Computed values

Q: What does DFT-PBEsol give for FeNiPt2 (P4/mmm) (remark: doubtful: the cell and its end members may not have kept one structure)?
A: The energy of mixing from FeNi3 and FePt3 in the Pm-3m structure is -44.38 meV/atom.